First-principles data

Crystal; System; Method; Remark; Result
a-In-Zn-O (cation ratio In:Zn = 1:2); "Zn atom (bonded to 4 O; 2.50 Å from the defect) at interstitial H (charge -1; as a hydroxyl; nearest metals Zn at 2.5 Å, Zn at 2.6 Å, Zn at 2.7 Å, Zn at 2.8 Å and Zn at 2.9 Å)"; HSE06 on r²SCAN geometries; "such values missed their lab check; a learned potential made the glass; it may ionize in a larger cell; metals trap two of the electrons, and in HSE06 such forms are almost never as stable as charge +1; includes a lasting rearrangement of the glass"; ⁶⁷Zn NMR quadrupolar coupling parameter C_Q 25.8 MHz
SiH3SiH2 adsorbed on Si-terminated NbSi2(10-12) precovered with 5.2 I per nm²; slab area 1.53 × 10⁻¹⁴ cm² per cell; optB88-vdW//rev-vdW-DF2; "the same calculation in rev-vdW-DF2 missed its lab check on clean surfaces; the layer rearranges into a higher form than its reference, and a lower one may exist"; formation energy ΔE_f with respect to gaseous SiH4 and H2 -0.77 eV